rev-vdW-DF2 gives HfTaS2Te2 (No. 156) an energy of formation of -1.0 eV/atom.
AM05 predicts that aluminum substituting for tin in MoSn2 (No. 140) (site fraction 1/16) (remark: doubtful: it includes the strain energy of another functional's geometry) has a substitution energy of 0.3 eV.
HSE06 predicts that the (010) face of AgZnGaS3 (No. 8) (3.8 Å thick film) has a surface energy of 0.3 J/m2.
evGW0@r2SCAN gives SrGe2O5 (No. 2) a median energy of the optical transitions of 12.72 eV.
r2SCAN gives Sn substituting for Si in Ag2SiS3 (Cmc21) (1 in 6) a substitution energy of 1.0 eV.
HSE06 gives ruthenium substituting for molybdenum in molybdenum mononitride (No. 156) (site fraction 1/18) a density of states within about 0.4 eV of the Fermi level of 0.408 states/eV per atom.
HSE06 gives a neutral chromium antisite on the aluminum site in Ti4CrAlN2 (No. 187) (32-site supercell) a largest spin moment on one atom of 3.549 μB.
HSE06 predicts that scandium substituting for molybdenum in TaMoSi2C4 (No. 156) (site fraction 1/4) has a substitution energy of -1.5 eV.
r2SCAN+rVV10 predicts that the (100) face of ScFeC2 (No. 129) (6.6 Å thick film) has a work function of 3.7 eV.
r2SCAN gives the (110) face of ZrPd2In (No. 123) (9.6 Å thick film) a surface energy of 1.1 J/m2.
r2SCAN predicts that CuHg2GaTeS3 (Cm) has an energy of mixing from CuHg2GaS4 and CuHg2GaTe4 in the I-42m structure of 24.14 meV/atom.
HSE06 predicts that the (10-11) face of Ag2Al3 (No. 166) (7.6 Å thick film) has a work function of 4.2 eV.